Crystal; System; Functional; Remark; Thermochemical threshold at 0 K [eV]
gas-phase reaction BCl3(pyridine) + e⁻ → BCl3⁻ + pyridine⁺ + e⁻; py: pyridine; CCSD(T)//ωB97X-D3(BJ); not checked against measurements; 9.86